Calculations on the point defect Na_Li in LiC (Immm) (1 out of 16) with DFT-PBE (remark: doubtful: it includes the strain energy of another functional's geometry) yield an energy of substitution of 0.81 eV. Calculations on the point defect N_Se in WSSe (P-6m2) (1 out of 8) with PET-OMat-S+D3(BJ) (machine-learned potential) yield an energy of substitution of 1.15 eV. With DFT-PBE, we obtain for the point defect Te_Sb (next to 1 Ga and 3 In) in In2GaAsSb2 (P3m1) (1 out of 12) (remark: doubtful: it includes the strain energy of another functional's geometry) an energy of substitution of -0.28 eV. Calculations on the point defect La_Y in rock-salt yttrium antimonide (Fm-3m) (1 out of 16) with DFT-PBE yield an energy of substitution of -0.10 eV. With DFT-PBE, we obtain for the point defect La_Ba (site 3 of 3) in γ-Ba4Ta2O9 (P63/m) (1 out of 8) (remark: doubtful: it includes the strain energy of another functional's geometry) an energy of substitution of -0.15 eV. Calculations on the point defect Si_Ga (site 1 of 2) in defect chalcopyrite zinc thiogallate (I-4) (1 out of 10) with MS2 (remark: doubtful: it includes the strain energy of another functional's geometry) yield an energy of substitution of 2.52 eV. Calculations on the point defect Ga_Zn (site 2 of 5) in HgZn5SeTe5 (P3m1) (1 out of 15) with DFT-PBEsol (remark: doubtful) yield an energy of substitution of 0.71 eV. With MACE-MPA-0 (machine-learned potential), we obtain for the point defect In_Sn in stannite copper cadmium tin selenide (I-42m) (1 out of 4) an energy of substitution of -0.35 eV. With DFT (r2SCAN), we obtain for the point defect Fe_Ir in pyrite-type iridium disulfide (1 out of 8) (remark: doubtful: it includes the strain energy of another functional's geometry) an energy of substitution of -0.04 eV. With DFT-PBE, we obtain for the point defect Li_Cu in TiCuAl4 (Cmmm) (1 out of 4) (remark: doubtful: it includes the strain energy of another functional's geometry) an energy of substitution of 0.51 eV. Calculations on the point defect Sn_Al in ordered In0.5Al0.25Ga0.25P0.5As0.5 (Fmm2) (1 out of 4) with DFT (r2SCAN) (remark: doubtful) yield an energy of substitution of 1.98 eV. With AM05, we obtain for the point defect P_Ge (site 3 of 4) in ordered Sn0.125Si0.375Ge0.5 (P3m1) (1 out of 16) (remark: doubtful: it includes the strain energy of another functional's geometry) an energy of substitution of 0.44 eV. Calculations on the point defect Ag_Li in Li4SrS2Br2 (P4/mmm) (1 out of 16) with MACE-MPA-0 (machine-learned potential) yield an energy of substitution of 1.55 eV. Calculations on the point defect Pb_Ga in A15 Nb3Ga (1 out of 8) with PET-OMat-S (machine-learned potential) yield an energy of substitution of 1.14 eV. Calculations on the point defect Te_Sb in ordered NaMgSb0.5As0.5 (Pmma) (1 out of 4) with PET-OMat-S (machine-learned potential) yield an energy of substitution of -0.36 eV. Calculations on the point defect Hg_In (site 2 of 2) in In2ScGaO6 (R3) (1 out of 8) with DFT (LDA) (remark: doubtful: it includes the strain energy of another functional's geometry) yield an energy of substitution of 4.31 eV. Calculations on the point defect Bi_Te in silver aluminum telluride (R-3m) (1 out of 14) with PET-MAD-S 1.6 (machine-learned potential) yield an energy of substitution of 1.28 eV. Calculations on the point defect P_O (site 1 of 4) in ScAlTa2O8 (Imm2) (1 out of 24) with RPBE (remark: doubtful: it includes the strain energy of another functional's geometry) yield an energy of substitution of 8.19 eV. Calculations on the point defect Cd_Sb (site 3 of 4) in ordered GeSb2Se0.5Te3.5 (P1) (1 out of 8) with r2SCAN+rVV10 yield an energy of substitution of -0.55 eV. Calculations on S substituting for N (site 4 of 4) in α-Si3N4 (P31c) (1 in 16) with DFT-PBE (remark: doubtful: it includes the strain energy of another functional's geometry) yield an energy of substitution of 4.77 eV. Calculations on the point defect Cu_Ir in C15 SrIr2 (1 out of 16) with DFT-PBEsol (remark: doubtful: it includes the strain energy of another functional's geometry) yield an energy of substitution of -0.20 eV. Calculations on Al substituting for Si (next to 5 Si and 5 W) in TaW3Si8 (Fmmm) (1 in 16) with PET-OMat-S (machine-learned potential) yield an energy of substitution of 0.26 eV. Calculations on the point defect Fe_Ge in rutile germanium dioxide (P42/mnm) (1 out of 8) with optB88-vdW (remark: doubtful: it includes the strain energy of another functional's geometry) yield an energy of substitution of 1.29 eV. With DFT (r2SCAN), we obtain for Sb substituting for Si (site 1 of 4) in TiTaSi4 (C2) (1 in 20) an energy of substitution of 2.33 eV.